Calculated properties

Q: What does binary-encounter-Bethe (BEB) theory on G0W0 levels//ωB97X-D3(BJ) give for gaseous Co(C2Me2)(CO)2(NO) (name: (2-butyne)dicarbonyl(nitrosyl)cobalt) (remark: not checked against measurements; spin-contaminated)?
A: The total ionisation cross section σ$_{ion}$ for 50 eV electrons is 20.7 Å², the total ionisation cross section σ$_{ion}$ for 70 eV electrons is 22.9 Å², the total ionisation cross section σ$_{ion}$ for 100 eV electrons is 23.3 Å², the total ionisation cross section σ$_{ion}$ for 200 eV electrons is 20.0 Å², the total ionisation cross section σ$_{ion}$ for 500 eV electrons is 12.6 Å² and the total ionisation cross section σ$_{ion}$ for 1000 eV electrons is 7.87 Å².

Q: What does binary-encounter-Bethe (BEB) theory on G0W0 levels//ωB97X-D3(BJ) give for gaseous CoCp(C2Me2) (name: (2-butyne)(cyclopentadienyl)cobalt) (remark: not checked against measurements; a ground state's spin is unsure)?
A: The total ionisation cross section σ$_{ion}$ for 50 eV electrons is 25.1 Å², the total ionisation cross section σ$_{ion}$ for 70 eV electrons is 26.7 Å², the total ionisation cross section σ$_{ion}$ for 100 eV electrons is 26.3 Å², the total ionisation cross section σ$_{ion}$ for 200 eV electrons is 21.4 Å², the total ionisation cross section σ$_{ion}$ for 500 eV electrons is 13.0 Å² and the total ionisation cross section σ$_{ion}$ for 1000 eV electrons is 8.01 Å².

Task: estimate the binary-encounter-Bethe (BEB) theory on G0W0 levels//ωB97X-D3(BJ) result for gaseous W(NMe2) (name: (dimethylamido)tungsten) (remark: not checked against measurements).
Answer: total ionisation cross section σ$_{ion}$ for 50 eV electrons 16.3 Å², total ionisation cross section σ$_{ion}$ for 70 eV electrons 16.4 Å², total ionisation cross section σ$_{ion}$ for 100 eV electrons 15.5 Å², total ionisation cross section σ$_{ion}$ for 200 eV electrons 11.9 Å², total ionisation cross section σ$_{ion}$ for 500 eV electrons 6.83 Å² and total ionisation cross section σ$_{ion}$ for 1000 eV electrons 4.10 Å²

Task: estimate the binary-encounter-Bethe (BEB) theory on G0W0 levels//ωB97X-D3(BJ) result for gaseous AlMe(OH2) (name: aqua(methyl)aluminium) (remark: not checked against measurements).
Answer: total ionisation cross section σ$_{ion}$ for 50 eV electrons 10.3 Å², total ionisation cross section σ$_{ion}$ for 70 eV electrons 10.3 Å², total ionisation cross section σ$_{ion}$ for 100 eV electrons 9.63 Å², total ionisation cross section σ$_{ion}$ for 200 eV electrons 7.26 Å², total ionisation cross section σ$_{ion}$ for 500 eV electrons 4.13 Å² and total ionisation cross section σ$_{ion}$ for 1000 eV electrons 2.47 Å²

Task: estimate the binary-encounter-Bethe (BEB) theory on G0W0 levels//ωB97X-D3(BJ) result for gaseous CoCp(thf) (name: (cyclopentadienyl)(tetrahydrofuran)cobalt) (remark: not checked against measurements).
Answer: total ionisation cross section σ$_{ion}$ for 50 eV electrons 29.0 Å², total ionisation cross section σ$_{ion}$ for 70 eV electrons 30.9 Å², total ionisation cross section σ$_{ion}$ for 100 eV electrons 30.6 Å², total ionisation cross section σ$_{ion}$ for 200 eV electrons 25.2 Å², total ionisation cross section σ$_{ion}$ for 500 eV electrons 15.4 Å² and total ionisation cross section σ$_{ion}$ for 1000 eV electrons 9.53 Å²

Task: estimate the binary-encounter-Bethe (BEB) theory on G0W0 levels//ωB97X-D3(BJ) result for gaseous IrCp(chd) (name: (1,3-cyclohexadiene)(cyclopentadienyl)iridium) (remark: not checked against measurements).
Answer: total ionisation cross section σ$_{ion}$ for 50 eV electrons 35.4 Å², total ionisation cross section σ$_{ion}$ for 70 eV electrons 36.7 Å², total ionisation cross section σ$_{ion}$ for 100 eV electrons 35.3 Å², total ionisation cross section σ$_{ion}$ for 200 eV electrons 27.6 Å², total ionisation cross section σ$_{ion}$ for 500 eV electrons 16.0 Å² and total ionisation cross section σ$_{ion}$ for 1000 eV electrons 9.68 Å²

Task: estimate the binary-encounter-Bethe (BEB) theory on G0W0 levels//ωB97X-D3(BJ) result for gaseous Nb(NMe2)2 (name: bis(dimethylamido)niobium) (remark: not checked against measurements).
Answer: total ionisation cross section σ$_{ion}$ for 50 eV electrons 24.3 Å², total ionisation cross section σ$_{ion}$ for 70 eV electrons 25.1 Å², total ionisation cross section σ$_{ion}$ for 100 eV electrons 24.0 Å², total ionisation cross section σ$_{ion}$ for 200 eV electrons 18.7 Å², total ionisation cross section σ$_{ion}$ for 500 eV electrons 10.8 Å² and total ionisation cross section σ$_{ion}$ for 1000 eV electrons 6.54 Å²

Task: estimate the binary-encounter-Bethe (BEB) theory on G0W0 levels//ωB97X-D3(BJ) result for gaseous Ti(NMe2)2(OH) (name: bis(dimethylamido)(hydroxo)titanium) (remark: not checked against measurements).
Answer: total ionisation cross section σ$_{ion}$ for 50 eV electrons 22.7 Å², total ionisation cross section σ$_{ion}$ for 70 eV electrons 24.0 Å², total ionisation cross section σ$_{ion}$ for 100 eV electrons 23.5 Å², total ionisation cross section σ$_{ion}$ for 200 eV electrons 18.9 Å², total ionisation cross section σ$_{ion}$ for 500 eV electrons 11.2 Å² and total ionisation cross section σ$_{ion}$ for 1000 eV electrons 6.81 Å²

Q: What does binary-encounter-Bethe (BEB) theory on G0W0 levels//ωB97X-D3(BJ) give for gaseous In(MeCp)Me (name: methyl(methylcyclopentadienyl)indium) (remark: not checked against measurements)?
A: The total ionisation cross section σ$_{ion}$ for 50 eV electrons is 22.9 Å², the total ionisation cross section σ$_{ion}$ for 70 eV electrons is 23.8 Å², the total ionisation cross section σ$_{ion}$ for 100 eV electrons is 22.9 Å², the total ionisation cross section σ$_{ion}$ for 200 eV electrons is 18.1 Å², the total ionisation cross section σ$_{ion}$ for 500 eV electrons is 10.6 Å² and the total ionisation cross section σ$_{ion}$ for 1000 eV electrons is 6.48 Å².

Q: What does binary-encounter-Bethe (BEB) theory on G0W0 levels//ωB97X-D3(BJ) give for gaseous SnEt2Cl (name: chlorodiethyltin) (remark: not checked against measurements)?
A: The total ionisation cross section σ$_{ion}$ for 50 eV electrons is 19.8 Å², the total ionisation cross section σ$_{ion}$ for 70 eV electrons is 20.4 Å², the total ionisation cross section σ$_{ion}$ for 100 eV electrons is 19.3 Å², the total ionisation cross section σ$_{ion}$ for 200 eV electrons is 14.7 Å², the total ionisation cross section σ$_{ion}$ for 500 eV electrons is 8.35 Å² and the total ionisation cross section σ$_{ion}$ for 1000 eV electrons is 4.99 Å².